First-principles data

1. ordered In0.5Ga0.5Bi (P-4m2), (001) slab, d_slab = 14.2 Å: PBE+D4 (remark: doubtful: it includes the strain energy of another functional's geometry) surface energy per unit area 0.48 J/m²
2. ordered Ga0.5Al0.5As (Cm), (010) slab, d_slab = 8.0 Å: PET-MAD-S 1.6 (machine-learned potential) surface energy per unit area 0.76 J/m²